formula & system & functional & new C-Sb bond length in the product [Å] & new Br-Ga bond length in the product [Å] \\
\hline
clean GaSb(110) & reaction CBr4(g) → CBr3* + Br* (dissociative adsorption; CBr3 goes to the Sb atom and Br to the Ga atom) at two bonded surface atoms (bare Ga and bare Sb), 1.58 nm² cell & r²SCAN+rVV10 & 2.24 & 2.35 \\